PET-OMAD-S+D3(BJ) (machine-learned potential) gives a two-dimensional structure of BiSbSe₂Te (R3m, No. 160) (N = 3 layers) a cleavage energy of 0.71 J/m². PBE+D3 gives a neutral arsenic vacancy (site 3 of 4) in Al₃PAs₂ (Cm, No. 8) (36-atom host supercell) a net spin moment of the cell of 0.998 μB and a largest spin moment on one atom of 0.046 μB. DFT-LDA gives the Pb₂SSe(100) surface (P4/nmm, No. 129) (8.6 Å slab) a surface energy of 0.49 J/m². MS2 predicts that an indium atom occupying a gallium lattice site (next to 2 As and 2 Sb) in Ga₃AsSb₂ (Cm, No. 8) (1 out of 15) (remark: doubtful: it includes the strain energy of another functional's geometry) has a substitution energy of 0.16 eV. DFT (PBEsol) gives Se substituting for S in a sheet of TaS2 (1 in 24) a lattice constant a of 3.332 Å, a height between the outermost atoms of 3.279 Å, a mean distance from the doped site to its 3 nearest neighbours of 2.589 Å and a change in area per atom of 0.227 %. HSE06@PBE predicts that α-quartz GeO₂ (P3₂21, No. 154) has a calculated band gap of 5.29 eV. Experimentally, GeO2 (P3221) has a band gap of 6.6 eV (hexagonal, quartz type). DFT (PBEsol) predicts that a (111) slab of Be₂B (t ≈ 11 Å, outermost Be atoms replaced with Ti) has a work function of 3.89 eV. DFT (PBEsol) predicts that a neutral Na interstitial in Na2SeO4 (Fddd) (28-atom cell) has a calculated widest gap near the Fermi level of 1.403 eV and a calculated gap between filled and empty levels of 0.423 eV.